First-principles data

We ran HSE06//r2SCAN+rVV10 on fluorinated TiO2(anatase)(101), 5.2 terminal / 5.2 bridging F per nm², with 2.6 O per nm² replaced by 2 F each (periodic surface cell, 1.16 nm² in area) (remark: a rebuilt layer, which a real surface needn't reach) and found that its valence-band maximum (VBM) of the upper half-slab on the absolute vacuum scale is -10.43 eV and its conduction band edge of the slab's upper half on the absolute (vacuum) scale is -6.46 eV.

When Ge(100)-(2×1):H (one H on each dimer atom) after adsorbing 3.1 HCl per nm² (periodic surface cell, 1.28 nm² in area) is calculated with r2SCAN+rVV10 (remark: a rebuilt layer, which a real surface needn't reach; this method missed its lab check on level shifts), the valence-band maximum (VBM) of the upper half-slab on the absolute vacuum scale is -5.82 eV and the conduction band edge of the slab's upper half on the absolute (vacuum) scale is -4.22 eV.

We ran HSE06//r2SCAN+rVV10 on the (0001) surface of AlN, three quarters of its topmost aluminum atoms capped by NH2 and the remainder by NH3, following adsorption of 4.0 HCl per square nanometer (periodic surface cell, 1.00 nm² in area) (remark: the polar slab has an unscreened field) and found that its valence-band maximum (VBM) of the upper half-slab on the absolute vacuum scale is -6.19 eV.

We ran r2SCAN+rVV10 on initially bare monoclinic WO3(001), after adsorbing 0.9 HF per nm² (1.08 nm² cell) and found that its valence-band maximum (VBM) of the upper half-slab on the absolute vacuum scale is -8.22 eV and its conduction band edge of the slab's upper half on the absolute (vacuum) scale is -6.65 eV.

We ran r2SCAN+rVV10 on Si(111), each top Si atom capped by one H, after adsorption of 3.5 HCl nm⁻² (periodic surface cell, 1.15 nm² in area) (remark: a rebuilt layer, which a real surface needn't reach; this method missed its lab check on level shifts) and found that its valence-band maximum (VBM) of the upper half-slab on the absolute vacuum scale is -5.42 eV and its conduction band edge of the slab's upper half on the absolute (vacuum) scale is -4.01 eV.

When hydroxylated MgO(111) (13.1 bridging OH/nm²) after OH → F exchange at 3.3 sites per nm² (periodic surface cell, 0.92 nm² in area) is calculated with HSE06//r2SCAN+rVV10, the valence-band maximum (VBM) of the upper half-slab on the absolute vacuum scale is -5.42 eV and the conduction band edge of the slab's upper half on the absolute (vacuum) scale is -0.65 eV.

When hydroxylated β-Ga2O3(010), with 5.8 terminal OH and 5.8 bridging OH per nm², after adsorbing 5.8 HF per nm² (1.37 nm² cell) is calculated with r2SCAN+rVV10 (remark: the starting surface has a lower form), the valence-band maximum (VBM) of the upper half-slab on the absolute vacuum scale is -7.46 eV and the conduction band edge of the slab's upper half on the absolute (vacuum) scale is -3.94 eV.

We ran r2SCAN+rVV10 on an originally bare rutile-type SnO2(110) slab with 2.3 O nm⁻² removed and 2 Br added in place of each (periodic surface cell, 1.29 nm² in area) (remark: sensitive to the slab's thickness) and found that its valence-band maximum (VBM) of the upper half-slab on the absolute vacuum scale is -7.33 eV and its conduction band edge of the slab's upper half on the absolute (vacuum) scale is -5.75 eV.